Computed values

Formula; Space group; Case; Functional; Result
Mn2Pd9Ag; P4/mmm, tetragonal; neutral Mn vacancy (V_Mn), 48-atom simulation cell; BEEF-vdW; "density of states within about 0.4 eV of the Fermi energy 0.917 states/eV per atom; electron spin polarization in an energy window around EF -5.62 %; net spin magnetic moment per cell 35.88 μ_B; maximum atom-resolved spin moment 4.009 μ_B"
Ba2AuO2Br; R-3m, rhombohedral; (11-20) surface plane, 4.3-Å-thick slab; r²SCAN+D4; electron affinity χ 0.9 eV